Computed values

Compound & Symmetry & System & Functional & Remark & Result \\
\hline
amorphous mixed oxide of indium, gallium and zinc in the atomic proportions 1:4:1 & - & 102 O atoms, defect-free, quenched sample 7 & r2SCAN & such values missed their lab check; a learned potential made the glass & average absolute nuclear quadrupole coupling constant C_Q of ¹⁷O across all sites 4.30 MHz; mean absolute ¹⁷O quadrupolar coupling constant C_Q over the 3 sites coordinated by 2 metal atoms 5.57 MHz; mean absolute ¹⁷O quadrupolar coupling constant C_Q over the 67 sites coordinated by 3 metal atoms 5.06 MHz; mean absolute ¹⁷O quadrupolar coupling constant C_Q over the 32 sites coordinated by 4 metal atoms 2.59 MHz \\
germanium & - & Pt_{Ge}, at the measured lattice, charge +1, spin 1/2, about C3v symmetry, nucleus: Ge with 4 Ge at 2.45 to 2.46 Å, 6.21 Å from the atom with the most spin, mean of 3 alike & PBEsol on HSE06 geometries & sensitive to the k-mesh; the isotropic part lacks core polarization & ⁷³Ge isotropic HF parameter a -11.8 MHz; uniaxial part (A∥ − A_iso)/2 of the Ge-73 hyperfine tensor -0.83 MHz \\
Si(100)-(2×1), with one H on each dimer atom & - & reaction Si-H* + SiH2(NEt2)2 → Si-NEt2* + SiH3(NEt2) (ligand's swap with surface hydrogen), 1.18 nm² cell & r²SCAN+rVV10 & crowded by its periodic images & TS bond length of the new Si-N bond 1.89 Å; TS bond length of the new Si-H bond 1.63 Å; saddle-point distance R(Si···H) of the bond broken in the reaction 2.05 Å; saddle-point distance R(Si···N) of the bond broken in the reaction 1.94 Å \\
bare β-Si3N4(0001) & - & C atom (bonded to O and 2 Co, and to N of the surface) of intact adsorbed dicobalt hexacarbonyl tert-butylacetylene, coverage 0.67 per nm² & PBEsol ΔSCF on r²SCAN+rVV10 geometries & its lab check passed, but had no case like this; the surface is metastable, as it has a lower form; partly dissociated, with a bond stretched by over 18%; at best metastable, as a reacted form is lower; a bond of the surface opens; less sure, as electrons probably drifted into a level that the hole pulls down & C 1s BE (vs. E_vac of the adsorbate-free surface, one-point calibration to experiment) 292.08 eV \\
O-vacancy defect near the interface between SiO₂ and Ge(001) & - & 5.3 Å into the amorphous SiO2 from interface 2, at a site bonded to 2 Si, Fermi level at the VBM of Ge, against O2 molecules & r2SCAN & one site in one model; not checked against measurements & defect formation energy in charge state +2 9.22 eV; defect formation energy in charge state +1 8.28 eV; defect formation energy in charge state 0 5.21 eV \\
gallium(III) antimonide & - & O_{Sb}, charge +1, C3v symmetry, local vibrational mode: the 2nd highest of 3 & RPBE at r²SCAN's lattice & - & harmonic frequency calculated in the 64-atom host supercell with one k-point 253 cm^-1 \\
indium gallium oxide (amorphous, 3 In per 1 Ga) & - & O atom (of a hydroxyl; neighbours In at 2.29 Å (which has 6 O), In at 2.40 Å (6 O), In at 2.44 Å (6 O); H at 0.981 Å; 0.98 Å from the defect) at interstitial H (charge +1; as a hydroxyl; nearest metals In at 2.5 Å, In at 2.7 Å, In at 2.9 Å, In at 3.2 Å and In at 3.3 Å), 1 eV broadening, energy scale calibrated to ZnO's measured peak & LAK with a full core hole on r²SCAN geometries & such values missed their lab check; a learned potential made the glass & O K-edge absorption onset at a cross section of 0.25 Mb 532.99 eV; center of gravity of the O K-edge absorption from 528 to 548 eV 538.80 eV; energy of the 1st of 2 peaks in the oxygen K-edge X-ray absorption spectrum 535.9 eV; O K-edge absorption peak energy (2nd of 2 peaks) 539.5 eV \\
bixbyite diindium trioxide & No. 206 & Se_{O}, net spin 1 μB at charge +5 and 0 μB at charge +4 & DD-r²SCAN & it has rearranged away from the named sites; one charge is never the lowest (negative U); an unsure charge correction; the host also self-traps holes; such barriers missed their lab check, and real ones can be far lower & hole capture barrier E_b (classical, CCD, initial charge state q = +4) 0.05 eV; Marcus hole-capture barrier, q = +4 0.05 eV \\
surface reaction Ti(CH₃)Cl₃* + SiCl₃* → Ti(CH₃)Cl₂* + SiCl₄* on the Si-terminated C49-TiSi₂(021) surface (axes a < c < b) & - & - & rev-vdW-DF2 & this method puts whole depositions too far uphill; an adsorbed state has a lower form, perhaps behind a barrier; the surface itself rearranges & reaction energy relative to isolated adsorbed species, without coadsorbate interactions -0.26 eV \\
reaction of H₃PO₄ with the titanium silicate model compound TiF₃-OSi(OH)₃ to break the Ti–O bond under aqueous conditions & - & 3 further explicit waters, etchant at 1 mol/L, a path on which the metal first binds the new group & ωB97M-V/C-PCM//B3LYP-D4 & this method missed its lab check; the metal has fewer neighbors than in many solids, so may react far more easily than its film; the metal may hold too few waters; ωB97M-V's barriers on metals are below measured ones; forms with a further bridge, which can be much lower, were left out & Gibbs free energy of activation ΔG‡ at 25 °C for the greatest climb from the reactants or any previously reached minimum 58.1 kJ/mol; log₁₀(k_TST/s⁻¹) per bond (25 °C, [etchant] = 1 M) 2.6 \\
a-Ta₂O₅ functionalized with OH at 4.7 groups/nm² & - & N atom (in C6H17HfN2O; bonded to 2 C and Hf; one of 2 alike) of the adsorbed product of the step O-Hf(NEtMe)3* + H2O → O-Hf(NEtMe)2(OH)* + HNEtMe (earlier: Hf(NEtMe)4 binds at O-H and loses NEtMe as HNEtMe), coverage 0.79 per nm² & PBEsol ΔSCF on r²SCAN+rVV10 geometries & its lab check passed, but had no case like this; one small patch, and a learned potential made the glass; the surface is metastable, as it has a lower form; the product may have lower forms & N 1s BE (vs. E_vac of the adsorbate-free surface, one-point calibration to experiment) 402.24 eV \\
wurtzite beryllium monoxide & No. 186 & Cu hopping between interstitial positions, path: the lowest for long-range travel within one plane, charge 0 & r2SCAN & a rival form or path lies close; not checked against measurements & volume of migration, defined as +∂E_m/∂p 1.1 Å3 \\